Computed values

The point defect O_F in Ba₃NF₃ in #11 (defect on 2e at 0.01, 0.25, 0.11, at the chemical potentials of the phases the host would decompose to) was studied in r2SCAN with HSE06 band edges (remark: further charges may be stable), where its formation energy with Fermi level in mid gap equals 0.54 eV.

Within r2SCAN + spin-orbit coupling, Fe3InGe2 in P6/mmm is found to have an orbital moments (spins along c, Fe) of 0.064 μB, an orbital moments (spins along c, In) of -0.002 μB, an orbital moments (spins along a, Fe) of 0.057 μB and an orbital moments (spins along a, In) of -0.007 μB.

Within r²SCAN, PrIrGe₂ in #71 is found to have a field gradient Vzz (Ir) of -16.0 ×10²¹ V/m², a field gradient's asymmetry (Ir) of 0.87, a quadrupole coupling size (Ir) of 317 MHz and a highest NQR line (Ir) of 177 MHz.

BaZnOTe in #186 was studied in r2SCAN+rVV10 and r2SCAN, where its hole polaron mass equals 1.1 m_e.